Computed values

* zircon (ZrSiO$_4$), nearest-neighbor N$_{\mathrm{O}}$–N$_{\mathrm{O}}$ pair, energetically preferred configuration in each charge state: DD-r2SCAN (remark: the pair may not be bound; its two charges lie on unlike sites or axes; not checked against measurements) (0/2-) CTL above the VBM 4.03 eV, pressure coefficient of the (0/-2) charge transition level with respect to the valence band edge 18 meV/GPa, rate of change with pressure of E$_C$ − E$_T$ for the (0/-2) level 9 meV/GPa
* gaseous Co(MeCp)(chd)⁻, doublet, anion of: (1,3-cyclohexadiene)(methylcyclopentadienyl)cobalt: r2SCAN-D4//ωB97X-D3(BJ) ΔE$_{elec}$ (quartet − doublet) 0.61 eV
* five-coordinate site of GaF$_3$(01$\bar{1}$2), ligand transfer F* + Hhfac → hfac* + HF, which hands hfac to a top Ga atom (originally bonded to 5 F), 2.01 nm^2 surface supercell: r2SCAN+rVV10 length of the newly formed O-Ga bond in the product 1.92 angstrom
* Ga vacancy near the SiO$_2$ interface on both polar faces of GaN, depth 6.0 Å in GaN, interface 1, Ga-polar (0001) surface of GaN facing SiO$_2$, 4 N first neighbours, Fermi level at GaN VBM, relative to α-Ga: DFT (r2SCAN) (remark: one site in one model; not converged with the cell's size; an unsure charge correction; not checked against measurements) formation energy (q = -2) 9.67 eV, formation energy (q = -3) 11.36 eV
* ring-opening reaction of cyclo[CCCHCHCH]* to adsorbed CCHCHCHC over Pt(111): optB88-vdW//rev-vdW-DF2 (remark: the same calculation in rev-vdW-DF2 missed its lab check) activation energy from the adsorbed reactant 0.48 eV
* wurtzite AlN, nearest-neighbor B$_{\mathrm{Al}}$–Ga$_{\mathrm{Al}}$ pair, charge +1, spin 1/2, about C1 symmetry, nucleus: N with 4 Al at 1.87 to 1.90 Å, 2.9 Å from the atom with the most spin, the lower in isotropic coupling's size of 2 such: DD-PBE0 on HSE06 geometries isotropic hyperfine parameter A$_{iso}$ of ¹⁴N 3.57 MHz, dipolar hyperfine coupling T of ¹⁴N (A∥ = A$_{iso}$ + 2T) 2.24 MHz, e²Qq/h (¹⁴N) 0.10 MHz, spin-up minus spin-down electron count in the atom's Voronoi cell 0.038 electrons
* gaseous ZnEt2(SMe2), name: (dimethyl sulfide)diethylzinc: binary-encounter-Bethe (BEB) theory on G0W0 levels//ωB97X-D3(BJ) (remark: not checked against measurements) E(σ$_{max}$) for electron-impact ionization 74 eV
* initially clean monoclinic WO$_3$(001) with 0.9 O per nm² each replaced by 2 Cl, reaction O(surface) + 2 HCl(g) → 2 Cl(surface) + H2O(g), 1.08 nm^2 surface supercell: RPBE//r2SCAN+rVV10 (remark: not checked against measurements) ΔE$_r$ averaged over coverage from 0 to this value 0.58 eV